DFT results

HSE06 hybrid DFT gives the (001) surface of TiV (P4/nmm) (12.9 Å film) a density of states within about 0.2 eV of the Fermi energy of 1.044 states/eV per atom.